{"formula": "niobium diarsenide", "sg": "#139", "xc": "PBE+D3(BJ)", "lattice parameter along the a axis [Å]": 3.393, "c-axis length [Å]": 8.458}
{"formula": "ordered Hf0.25Zr0.25Ti0.5O2", "sg": "#8", "case": "vanadium replacing Ti (site 1 of 2), site fraction 1/6", "xc": "r2SCAN", "lattice parameter along the a axis [Å]": 10.84, "unit-cell parameter b [Å]": 3.901, "c-axis length [Å]": 7.739, "average distance from the impurity site to the 6 nearest atoms [Å]": 1.947, "relative change in mean atomic volume [%]": -0.302}
{"formula": "antifluorite K2Se", "sg": "Fm-3m", "observed": "a = 7.68 Å (fluorite, X-ray diffraction), density 2.29 g/cm³", "xc": "PBE", "lattice parameter along the a axis [Å]": 7.752, "crystal density [g/cm3]": 2.241, "average nearest-neighbor distance ⟨d_NN⟩ [Å]": 3.357, "average distance from Se to its 8 nearest neighbors [Å]": 3.357}
{"formula": "Cd2SrAs2", "sg": "#164", "case": "point defect La_Sr, at a (0001) biaxial strain of +1.2% (ordered structure's axes), site fraction 1/6", "xc": "PBEsol", "lattice parameter along the a axis [Å]": 4.495, "c-axis length [Å]": 7.207, "average distance from the impurity site to the 6 nearest atoms [Å]": 3.099, "relative change in mean atomic volume [%]": -0.920}
{"formula": "15R-zinc sulfide", "case": "point defect Ga_Zn (site 4 of 5), site fraction 1/20", "xc": "r2SCAN", "lattice parameter along the a axis [Å]": 3.821, "c-axis length [Å]": 47.01, "average distance from the impurity site to the 4 nearest atoms [Å]": 2.453, "relative change in mean atomic volume [%]": 1.240}
{"formula": "Pt3InAgO8", "sg": "#160", "xc": "PBEsol", "lattice parameter along the a axis [Å]": 6.181, "c-axis length [Å]": 14.99}
{"formula": "Al2MgN2", "sg": "#166", "xc": "PBE", "lattice parameter along the a axis [Å]": 3.028, "c-axis length [Å]": 21.66, "crystal density [g/cm3]": 3.078, "average nearest-neighbor distance ⟨d_NN⟩ [Å]": 2.018, "shortest interatomic distance [Å]": 1.962}
{"formula": "ordered Hf0.5Ti0.5O2", "sg": "#12", "xc": "PBE", "lattice parameter along the a axis [Å]": 12.73, "unit-cell parameter b [Å]": 3.881, "c-axis length [Å]": 6.848}
{"formula": "ordered Si0.5Ge0.375Sn0.125", "sg": "#156", "xc": "r2SCAN", "lattice parameter along the a axis [Å]": 3.987, "c-axis length [Å]": 13.18}
{"formula": "AlGa2Sb3", "sg": "#1", "case": "point defect Ge_Ga (site 2 of 4), site fraction 1/8", "xc": "PBE", "lattice parameter along the a axis [Å]": 4.427, "unit-cell parameter b [Å]": 7.655, "c-axis length [Å]": 11.65, "average distance from the impurity site to the 4 nearest atoms [Å]": 2.747, "relative change in mean atomic volume [%]": 1.199}
{"formula": "MgSnZn2O4", "sg": "P1", "xc": "PBEsol", "lattice parameter along the a axis [Å]": 3.279, "unit-cell parameter b [Å]": 5.746, "c-axis length [Å]": 5.905, "crystal density [g/cm3]": 5.354, "average nearest-neighbor distance ⟨d_NN⟩ [Å]": 1.992, "average distance from Sn to its 4 nearest neighbors [Å]": 2.286}
{"formula": "ilmenite-type lithium metaarsenate", "case": "point defect Sn_As, site fraction 1/8", "xc": "LDA", "lattice parameter along the a axis [Å]": 4.870, "c-axis length [Å]": 13.89, "average distance from the impurity site to the 6 nearest atoms [Å]": 2.039, "relative change in mean atomic volume [%]": 2.747}
{"formula": "ilmenite-type NiMnO3", "observed": "a = 4.905 Å (ilmenite, 298 K)", "xc": "PBE", "remark": "not the ground state", "lattice parameter along the a axis [Å]": 4.959, "c-axis length [Å]": 13.65, "crystal density [g/cm3]": 5.537, "average nearest-neighbor distance ⟨d_NN⟩ [Å]": 1.936, "shortest interatomic distance [Å]": 1.918}
{"formula": "NiCoFe", "sg": "#107", "case": "point defect Al_Co, site fraction 1/9", "xc": "PBEsol", "lattice parameter along the a axis [Å]": 2.459, "c-axis length [Å]": 10.64, "average distance from the impurity site to the 12 nearest atoms [Å]": 2.503, "relative change in mean atomic volume [%]": 0.469}
{"formula": "Sn2Si3C4Ge", "sg": "Cm", "case": "N substituting for C (site 4 of 4), 1 in 12", "xc": "r2SCAN", "lattice parameter along the a axis [Å]": 5.913, "unit-cell parameter b [Å]": 3.414, "c-axis length [Å]": 14.46, "mean nearest-neighbor distance d_NN of the dopant site [Å]": 1.819, "relative change in mean atomic volume [%]": -0.232}
{"formula": "OsMg2H6", "sg": "#225", "observed": "a = 6.683 Å (K2PtCl6 type, powder, X-ray and neutron diffraction)", "xc": "PBEsol", "lattice parameter along the a axis [Å]": 6.613}